Computed values

Within DFT-HSE06, triclinic W₂O₂I₇Br (space group P1) (remark: doubtful: it includes the strain energy of another functional's geometry) is found to have a mixing enthalpy with respect to I4 WOBr₄ and I4 WOI₄ of -0.167 meV/atom.
Within HISS+SOC, triclinic W₂O₂I₅Br₃ (space group P1) (remark: doubtful: it includes the strain energy of another functional's geometry) is found to have a mixing enthalpy with respect to I4 WOBr₄ and I4 WOI₄ of 6.227 meV/atom.